Within PET-MAD-S 1.6+D3(BJ) (machine-learned potential), Al2S3 (C2/m) is found to have a relative energy vs. the I41md polymorph of -32.61 meV per atom.